Task: estimate the DFT-r2SCAN result for Pd$_{\mathrm{Pt}}$ (next to 2 Ga, 8 Pt and 2 Y) in GaPt$_{6}$Y [P4/mmm] (1 in 24).
Answer: substitution energy 0.1 eV

Task: estimate the SevenNet-l3i5 (machine-learned potential) result for La2InGaO6 [C2/m].
Answer: volume 13 Å³/atom

Q: What does DFT-PBEsol give for a (100)-cut slab of In$_{2}$Pd$_{4}$Ca (about 12 Å thick (on the ordered crystal's own axes), with Mg for the outermost Ca)?
A: The density of states within about 0.2 eV of the Fermi level is 0.434 states/eV per atom.

Task: estimate the DFT-PBEsol result for In$_{\mathrm{Ag}}$ (site 1 of 2) in Zn$_{12}$Ag$_{3}$Ti [P4/mmm] (1 in 6).
Answer: substitution energy 0.9 eV

Q: What does DFT-HSE06 give for the (0 0 1) AlV$_{4}$Se$_{8}$ surface [F$\bar{4}$3m] (10.1 Å film)?
A: The largest spin moment on one atom is 1.983 μB.

Task: estimate the BEEF-vdW result for the (11$\bar{2}$0) Ga$_{4}$BAs$_{4}$Sb surface [R3m] (5.9 Å film).
Answer: electron affinity 4.7 eV

Task: estimate the DFT (LDA) result for Br$_{\mathrm{Se}}$ (3-fold site) in Sb$_{3}$Se$_{4}$ [R$\bar{3}$m] (1 in 16) (remark: doubtful: it includes the strain energy of another functional's geometry).
Answer: substitution energy -0.2 eV

Task: estimate the r2SCAN+rVV10 result for Ga$_{\mathrm{Al}}$ (next to 6 Al and 4 Ni) in Al$_{7}$Ni$_{5}$Ca [C2] (1 in 14).
Answer: substitution energy 0.1 eV